Computed values

DFT (PBEsol) run on CsCl-type TlSm (110), slab thickness = 8.2 Å finished: DOS within ~0.2 eV of EF = 5.294 states/eV per atom, near-EF spin polarization = 86.99 %, largest single-site spin moment (m_max) = 5.781 μ_B